First-principles data

hybrid DFT (HSE06) gives N on O's site next to a vacancy of Al in theta-Al2O3 (C2/m) (remark: N_O–v_Al can rearrange into a lower defect) a metastable (0/-) acceptor level above the valence band of 2.89 eV, a metastable (0/-) acceptor level below the conduction band of 3.68 eV, a metastable (-/2-) double acceptor level above the valence band of 2.44 eV and a metastable (-/2-) double acceptor level below the conduction band of 4.13 eV.